DFT results

Compound; Case; Functional; Minimum K bond length at the lowest-energy domain-wall site [angstrom]; QB(K), lowest-energy site at the wall [e]; Shortest K bond length in the preferred domain [angstrom]; Bader charge on K in the energetically favored domain [e]
substitutional K atom occupying the Li site at the (112̄0) wall between 180° domains in R3c LiNbO₃; the Y wall, charge 0, defect at (0.25, 0.25, 0.25) of the non-polar parent's rhombohedral cell, one defect per 82 Å² of wall; r2SCAN+rVV10; 2.32; 0.79; 2.31; 0.79